Computed values

Q: What does r2SCAN meta-GGA give for missing O atom with N added, near the boundary of amorphous SiO2 on amorphous InGaZnO4 (model 2) (depth in a-SiO2 = 0.5 Å, relative to interface 2) (remark: one site in one model; the same calculation in HSE06 missed its lab check)?
A: The ε(+2/0) − E_VBM, a-InGaZnO4 is 0.78 eV.